Computed values

Within r2SCAN+rVV10, an F atom (bonded to C, and to Hf of the surface) of intact adsorbed hexafluorobutadiene on clean monoclinic HfO<sub>2</sub>(-111) surface (areal coverage of 0.76 per square nanometer) (remark: at best metastable, as a reacted form is lower) is found to have a F–C bond length of 1.46 Å, a distance from adsorbate F to the bonded surface Hf atom of 2.40 Å and a z − z(top heavy atom of the adsorbate-free surface) of 0.9 Å.